Simulation summary

r2SCAN gives Mg2Ru5AlP2 in P4/mbm a reflectance dip wavelength of 420 nm and a R at the reflectance dip of 35 %.

r2SCAN gives Sr2Au6Al in Fm-3m, cubic a reflectance dip wavelength of 690 nm and a R at the reflectance dip of 64 %.

r2SCAN predicts that Y3Ru2Ge in P4/mmm, tetragonal has a reflectance dip wavelength of 460 nm and a R at the reflectance dip of 43 %.

r2SCAN gives RhZn6 in Fm-3m, cubic a reflectance dip wavelength of 540 nm and a R at the reflectance dip of 41 %.

r2SCAN+rVV10 predicts that La4Y3S8 in C2/m, monoclinic has a reflectance dip wavelength of 530 nm and a R at the reflectance dip of 8 %.

r2SCAN predicts that LaPdZn2 in Cmcm, orthorhombic has a reflectance dip wavelength of 670 nm and a R at the reflectance dip of 54 %.

r2SCAN gives Hf2PtAs in P2_1/m, monoclinic a reflectance dip wavelength of 580 nm and a R at the reflectance dip of 41 %.

r2SCAN gives RhPtAg in P4/nmm, tetragonal a reflectance dip wavelength of 430 nm and a R at the reflectance dip of 64 %.

r2SCAN predicts that CuTaNbTe4 in Pm, monoclinic has a reflectance dip wavelength of 720 nm and a R at the reflectance dip of 32 %.

r2SCAN predicts that Pt2NiAl in Fm-3m, cubic has a reflectance dip wavelength of 590 nm and a R at the reflectance dip of 40 %.

r2SCAN gives Sr2CaGa4 in Immm, orthorhombic a reflectance dip wavelength of 460 nm and a R at the reflectance dip of 41 %.

r2SCAN gives Y3Mg3AgZn2 in P-62m, hexagonal a reflectance dip wavelength of 490 nm and a R at the reflectance dip of 54 %.

r2SCAN predicts that ScNiRhIn in F-43m, cubic has a reflectance dip wavelength of 500 nm and a R at the reflectance dip of 41 %.

r2SCAN gives Sc3Rh4In in R-3m, rhombohedral a reflectance dip wavelength of 420 nm and a R at the reflectance dip of 34 %.

r2SCAN predicts that YCu8In3 in R3m, rhombohedral has a reflectance dip wavelength of 440 nm and a R at the reflectance dip of 57 %.

r2SCAN gives Zn7Ga3 in P-1, triclinic a reflectance dip wavelength of 650 nm and a R at the reflectance dip of 75 %.

r2SCAN gives BaSrPdAg in F-43m, cubic a reflectance dip wavelength of 610 nm and a R at the reflectance dip of 45 %.

r2SCAN predicts that Y2PtS in R-3m has a reflectance dip wavelength of 400 nm and a R at the reflectance dip of 24 %.

r2SCAN predicts that LaScRh in P4/nmm, tetragonal has a reflectance dip wavelength of 660 nm and a R at the reflectance dip of 44 %.

r2SCAN+rVV10 gives Ta2NbTe6 in C2/m a reflectance dip wavelength of 400 nm and a R at the reflectance dip of 35 %.

r2SCAN gives YZnF6 in Fm-3m, cubic a reflectance dip wavelength of 600 nm and a R at the reflectance dip of 0.0 %.

r2SCAN predicts that ScZr4Pd5 in P4/mmm has a reflectance dip wavelength of 420 nm and a R at the reflectance dip of 25 %.

r2SCAN predicts that SmPdSb in P6_3/mmc, hexagonal has a reflectance dip wavelength of 430 nm and a R at the reflectance dip of 37 %.

r2SCAN predicts that YPdAl3 in Pnma, orthorhombic has a reflectance dip wavelength of 480 nm and a R at the reflectance dip of 48 %.

r2SCAN gives Zr4CuInN2 in P-6m2 a reflectance dip wavelength of 560 nm and a R at the reflectance dip of 47 %.

r2SCAN gives ScZr2Ir3 in P4/mmm, tetragonal a reflectance dip wavelength of 510 nm and a R at the reflectance dip of 36 %.

r2SCAN predicts that CaRhIrGe2 in I-4m2 has a reflectance dip wavelength of 440 nm and a R at the reflectance dip of 38 %.

r2SCAN gives YPd2Zn2 in P2_1/m, monoclinic a reflectance dip wavelength of 440 nm and a R at the reflectance dip of 41 %.

r2SCAN gives Hf8RhPd3 in P4/mmm, tetragonal a reflectance dip wavelength of 420 nm and a R at the reflectance dip of 51 %.

r2SCAN predicts that Ti4N in Pm-3m, cubic has a reflectance dip wavelength of 520 nm and a R at the reflectance dip of 45 %.

r2SCAN gives Sc3RhPtGa3Ge in P-6, hexagonal a reflectance dip wavelength of 420 nm and a R at the reflectance dip of 45 %.

r2SCAN+rVV10 gives La3TiSb5 in P6_3/mcm, hexagonal a reflectance dip wavelength of 480 nm and a R at the reflectance dip of 45 %.